Calculated properties

r2SCAN+U predicts that monoclinic Sr2Mn3O8 (No. 12) has a Neel temperature of 14 K, a mean field temperature of 33 K, a Curie Weiss temperature of 7.2 K, a magnon bandwidth of 10 meV and a fastest magnon speed of 1.7 km/s. r2SCAN predicts that monoclinic Ca3Mg2Zn2 (No. 12) has a plasma frequency of 4.48 eV, a rms Fermi velocity of 5.72 ×10⁵ m/s, a resistivity times mean free path of 15.2 ×10⁻¹⁶ Ω m², a lowest plasma frequency of 4.16 eV, a highest plasma frequency of 4.92 eV and a resistivity times mean free path along best axis of 13.2 ×10⁻¹⁶ Ω m². r2SCAN gives monoclinic Cu8Zn3 (No. 12) a wavelength (dip in reflectance) of 420 nm and a reflectance (dip in reflectance) of 40 %. r2SCAN+U+rVV10 shifted to the HSE06 gap gives PbCo2Cl6 (C2/m) a refractive index at 589 nm (along b) of 1.89, a refractive index at 589 nm (at 10° from c) of 1.91 and a refractive index at 589 nm (nearly perpendicular to the bc plane) of 1.93. r2SCAN predicts that monoclinic Cu2SiS3 has a bulk over shear modulus of 2.24, a longitudinal sound speed of 5.95 km/s, a transverse sound speed of 3.14 km/s, a mean sound speed of 3.52 km/s, a Debye temperature of 404 K and a minimum lattice thermal conductivity of 1.0 W/(m K). r2SCAN+U predicts that orthorhombic samarium manganite has an other spins edge below the valence band top of 1.72 eV and an other spins edge above the conduction band bottom of 1.97 eV. r2SCAN predicts that tetragonal Sr10Cu5W4MoO30 (No. 87) has a hole mass (in the ab plane) of 10 m_e and a hole mass (along c) of 15 m_e. r2SCAN predicts that hexagonal HfMnNi6 (No. 194) has a sizes of spin moments (with spin-orbit coupling, Mn) of 3.65 μB, a sizes of spin moments (with spin-orbit coupling, Ni) of 0.39 μB and a net spin moment (with spin-orbit coupling) of 5.39 μB per formula unit. r2SCAN+U gives triclinic Ca4Mg3FeSi8O24 (No. 1) a magnetisation of 0.11 T. r2SCAN gives monoclinic Ba2LaOsO6 (No. 12) a volume of 16 Å³ per atom. r2SCAN+rVV10 gives HgIn2TeS3 (P1) an electrons per atom (filled shells, Hg 5d) of 9.9, a band centre from the valence band top (filled shells, Hg 5d) of -6.43 eV, an electrons per atom (filled shells, In 5s) of 1.0, a band centre from the valence band top (filled shells, In 5s) of -6.18 eV, an electrons per atom (filled shells, In 5p) of 1.6 and an electrons per atom (filled shells, Te 5s) of 1.8. r2SCAN predicts that RuP3O9 (P21/c) has a net magnetic moment of 0.1 μB per atom. r2SCAN gives tetragonal SrZrRh2 (No. 123) a nearest neighbours (Zr–Rh) of 2.77 Å and a nearest neighbours (Sr–Rh) of 3.23 Å. r2SCAN+rVV10 gives monoclinic RhIrBi6 (No. 12) an electrons per atom (filled shells, Bi 6p) of 3.1 and a band centre from the Fermi level (filled shells, Bi 6p) of -2.70 eV. r2SCAN+rVV10 predicts that orthorhombic C8H12N2S2Zn2 (No. 36) has an electron density of states mass of 8.3 m_e, an effective density of conduction states at 300 K of 6e+20 per cm³, a distance to the next conduction band of 0.00 eV, a hole mass of 2.0 m_e, a hole density of states mass of 3.6 m_e and an effective density of valence states at 300 K of 1.7e+20 per cm³. r2SCAN predicts that orthorhombic MgCo6As3P (No. 38) has a states at the Fermi level per eV per atom of its element (Co 3d) of 0.47, a states at the Fermi level per eV per atom of its element (As 4s) of 0.015, a states at the Fermi level per eV per atom of its element (As 4p) of 0.14 and a states at the Fermi level per eV per atom of its element (P 3p) of 0.17. r2SCAN gives tetragonal La5Ir2In (No. 140) a formation energy of -0.7 eV per atom. r2SCAN gives tetragonal NpSbS (No. 129) a sizes of spin moments (with spin-orbit coupling, Np) of 3.53 μB. r2SCAN predicts that La6Pt2AuN (P21/c) has a plasma frequency of 1.77 eV, a rms Fermi velocity of 2.01 ×10⁵ m/s, a resistivity times mean free path of 34.3 ×10⁻¹⁶ Ω m², a lowest plasma frequency of 1.61 eV, a highest plasma frequency of 1.98 eV and a resistivity times mean free path along best axis of 29.0 ×10⁻¹⁶ Ω m². r2SCAN+rVV10 gives orthorhombic CHAgO2 (No. 56) a formation energy of -0.7 eV per atom. r2SCAN predicts that Co8N (Fm-3m) has a field gradient Vzz (N) of 0.00 ×10²¹ V/m². r2SCAN gives Ru3AlGe2 (P4/mmm) a mean Bader charge (Ru) of -0.94 e, a mean Bader charge (Al) of 2.05 e and a mean Bader charge (Ge) of 0.39 e. r2SCAN+rVV10 predicts that orthorhombic RbScP2S6 (No. 43) has a field gradient Vzz (Rb) of -2.76 ×10²¹ V/m², a field gradient's asymmetry (Rb) of 0.39, a quadrupole coupling size (Rb) of 8.92 MHz, a highest NQR line (Rb) of 4.57 MHz, a field gradient Vzz (Sc) of -1.34 ×10²¹ V/m² and a field gradient's asymmetry (Sc) of 0.61. r2SCAN gives monoclinic ScTa5C4 (No. 12) a colour CIELAB (L*) of 76, a colour CIELAB (a*) of -1, a colour CIELAB (b*) of 5 and a colour CIELAB (C*) of 5. r2SCAN+rVV10 gives rhombohedral NaHoSe2 (No. 166) a mean Bader basin volume (Na) of 9.4 Å³, a mean Bader basin volume (Ho) of 15.8 Å³ and a mean Bader basin volume (Se) of 36.9 Å³. r2SCAN+rVV10 gives monoclinic Hf4SiTe5 (No. 12) an electrons per atom (filled shells, Hf 5d) of 3.0, an electrons per atom (filled shells, Si 3p) of 3.2, a band centre from the Fermi level (filled shells, Si 3p) of -3.06 eV, an electrons per atom (filled shells, Te 5s) of 1.7, a band centre from the Fermi level (filled shells, Te 5s) of -11.46 eV and an electrons per atom (filled shells, Te 5p) of 4.4. r2SCAN+U predicts that tetragonal CuCrTaO6 (No. 102) has a mean Bader charge (Cu) of 1.47 e, a mean Bader charge (Cr) of 2.14 e, a mean Bader charge (Ta) of 3.04 e and a mean Bader charge (O) of -1.11 e. r2SCAN gives rhombohedral Cu3TaSe3S (No. 160) a band centre from the valence band top (filled shells, S 3p) of -3.88 eV. r2SCAN gives tetragonal MgPt6Ge (No. 123) a states at the Fermi level per eV per atom of its element (Pt 5d) of 0.77, a states at the Fermi level per eV per atom of its element (Ge 4s) of 0.011 and a states at the Fermi level per eV per atom of its element (Ge 4p) of 0.084. r2SCAN+rVV10 gives trigonal KAgThCl6 (No. 163) an electron density of states mass of 39 m_e, an effective density of conduction states at 300 K of 6.2e+21 per cm³, a distance to the next conduction band of 0.00 eV, a hole mass of 43 m_e, a hole density of states mass of 23 m_e and an effective density of valence states at 300 K of 2.8e+21 per cm³. r2SCAN+rVV10 gives monoclinic Cs3Rb2InI6 (No. 12) an electrons per atom (filled shells, Cs 5p) of 6.0, a band centre from the valence band top (filled shells, Cs 5p) of -7.82 eV, an electrons per atom (filled shells, Rb 4p) of 6.0, a band centre from the valence band top (filled shells, Rb 4p) of -10.26 eV, an electrons per atom (filled shells, In 5s) of 2.0 and a band centre from the valence band top (filled shells, In 5s) of -2.41 eV. r2SCAN gives orthorhombic Hf5CoAs3 (No. 62) a volume of 18 Å³ per atom.